[r²SCAN] PtPdZr (space group Cmcm, #63): single-crystal elastic constant C11 = 262 GPa, single-crystal elastic constant C12 = 168 GPa, single-crystal elastic constant C13 = 137 GPa, single-crystal elastic constant C22 = 214 GPa, single-crystal elastic constant C23 = 140 GPa, single-crystal elastic constant C33 = 300 GPa
[r²SCAN] ZnPtHf (space group Cmcm, #63): single-crystal elastic constant C44 = 39.2 GPa, single-crystal elastic constant C55 = 88.0 GPa, single-crystal elastic constant C66 = 80.9 GPa
[r2SCAN+rVV10] PdSr2As2 (space group C2/m, #12): single-crystal elastic constant C44 = 32.8 GPa, single-crystal elastic constant C55 = 39.7 GPa, single-crystal elastic constant C66 = 25.3 GPa, single-crystal elastic constant C15 = -14.7 GPa, single-crystal elastic constant C25 = 3.7 GPa, single-crystal elastic constant C35 = -8.6 GPa
[r2SCAN+U] CaFe3F9 (space group P21/m): single-crystal elastic constant C44 = 22.6 GPa, single-crystal elastic constant C55 = 51.0 GPa, single-crystal elastic constant C66 = 18.1 GPa, single-crystal elastic constant C15 = -2.9 GPa, single-crystal elastic constant C25 = 5.6 GPa, single-crystal elastic constant C35 = 11.5 GPa